Simulation summary

| Crystal | Case | Theory | Remark | ω_harm [cm⁻¹] | Harmonic frequency with H replaced by D [cm⁻¹] |
|---|---|---|---|---|---|
| SiO2(101) (α-cristobalite, 4.9 single silanols/nm²) | band of the O-H stretch of weakly hydrogen-bonded OH bonded to Si (one mode per cell) at the reacting site before the step O-SiMe3* + SiH(NMe2)3 → O-SiH(NMe2)2* + SiMe3(NMe2) (earlier: SiMe3(NMe2) binds at O-H and loses NMe2 as HNMe2), supercell cross-section 1.6 nm² | r2SCAN+rVV10 | such values missed their lab check in r2SCAN+rVV10 | 3695 | 2691 |